Simulation summary

Within PBEsol, LiHS [Pmc2₁, orthorhombic] (uniaxially strained by -3% along [010]) is found to have a longest H–X distance (X = first-shell neighbor) of 1.359 Å and a strain averaged over the two transverse directions of 0.553 %.